First-principles data

* C6H4S4 (P-1), under 1.5 GPa: r2SCAN+rVV10 hole eff. mass (directional harmonic avg.) 1.895 m_0
* V2MoO8 (C2/m): DFT-PBEsol near-Fermi-level density of states (DOS, window half-width ≈ 0.4 eV) 0.164 states/eV per atom